Simulation summary

the Sr4Ti3O10 member of the Ruddlesden-Popper homologous series ((001) film at -1% biaxial strain, space group Cmce, the ideal Ruddlesden-Popper cell's axes a ≤ b) was studied in PBEsol (remark: not checked against measurements), where its lattice constant a equals 3.848 Å, its lattice constant b equals 3.848 Å, its lattice constant c equals 28.226 Å, its volume per formula unit equals 208.94 Å³ and its mean bond angle at the anions that join octahedra equals 174.5 degrees.